## H-terminated Si(100)-(2×1) (one H per dimer atom), etch step (*Si)2(*SiH)CH + F2(g) → (*Si)2CHF + *SiHF (F2 breaking the C-Si dimer bond; C in place of the reacting Si atom), periodic slab with a lateral area of 1.18 nm²
r2SCAN+rVV10 results
remark: not checked against measurements; the product probably lies well above its usual form
product energy relative to the separated reactants: -6.34 eV

## the reaction cyclo[C(CH(CH3)2)CH2CH2CH(CH3)CHCH]* → cyclo[C(CH(CH3)2)CH2CH2C(CH3)CHCH]* + H* on Ru(10-15)
rev-vdW-DF2 results
d_TS(C-H), breaking bond: 1.51 Å
magnitude of the TS imaginary frequency with the slab atoms held fixed: 735 cm^-1
transition-state net Bader charge of the adsorbate: -0.24 e
ZPVE correction to the forward barrier height: -0.14 eV

## gas-phase dissociative ionization e⁻ + HfCp2 → HfCp + Cp⁺ + 2 e⁻
PBE0-D3(BJ)//ωB97X-D3(BJ) results
remark: not checked against measurements; a ground state's spin is unsure
thermodynamic energy threshold E_thr at 0 K: 12.89 eV

## a-Al2O3 (7.2 OH/nm²), reaction O-H* + MoO2Br2 → O-MoO2Br* + HBr at a full inhibitor layer of bis(dimethylamino)dimethylsilane (bound by SiMe2(NMe2)2 + H* → SiC4H12N* + C2H7N; 1.8 per nm²), lateral cell area: 1.11 nm²
r2SCAN+rVV10 results
remark: an unconfirmed saddle; one patch of a glass that a learned potential made; the slab has a lower form
reacting H–Br bond distance at the saddle point: 1.43 Å
reacting Mo–O bond distance at the saddle point: 1.83 Å
reacting O–H bond distance at the saddle point: 2.15 Å
reacting Mo–Br bond distance at the saddle point: 3.85 Å

## alpha-cristobalite SiO2 (101) surface, single silanol coverage 4.9 /nm², reaction O-Sn(NMe2)3* + NH2 → O-Sn(NMe2)2(NMeCH2)* + NH3 (hydrogen abstraction by a radical; following O-H* + Sn(NMe2)4 → O-Sn(NMe2)3* + HNMe2; the grafted Sn is bonded to one O of the surface), 1.63 nm² slab cell
ωB97M-V//r2SCAN+rVV10 results
remark: not checked against measurements; a lower path may exist; depends on whether the radical takes a hydrogen bond
ΔE‡ (from the adsorbed state): 0.10 eV
ΔE_TS with reactants at infinite separation as reference: 0.10 eV
reverse reaction barrier relative to the adsorbed product state: 1.47 eV
overall kinetic barrier for reaction and desorption (largest cumulative climb between any state and a later one): 0.56 eV

## layered hexagonal AlN co-doped with 8.33 cat% Zn and 8.33 cat% Si, held flat, in-plane lattice fixed to that of wurtzite (0001) at -3% biaxial strain, one Al40Zn4Si4N48 special quasirandom structure
r2SCAN+rVV10 results
remark: not checked against measurements
energy difference from the wurtzite film, E − E_film(wurtzite): 690.7 meV per formula unit

## CH4 adsorbate on the Al/Rh-terminated RhAl(110) facet
detailed balance with unit sticking on rev-vdW-DF2 results
remark: this method missed its lab check on binding energies
log10 of the rate constant for desorption in s⁻¹ at 200 °C: 11.4
log10 of the rate constant for desorption in s⁻¹ at 300 °C: 11.4
log10 of the rate constant for desorption in s⁻¹ at 400 °C: 11.4

## Mo(110) with adsorbed CH3C(O)CC(CH)O
RPBE//rev-vdW-DF2 results
remark: the same calculation in rev-vdW-DF2 missed its lab check
ΔE_f (vs. CH4(g), H2O(g), H2(g)): 5.98 eV